Simulation summary

At the DFT-r2SCAN level, Sr8PdPtAu2 (P2/m) shows a states at the Fermi level of 0.48 per eV per atom.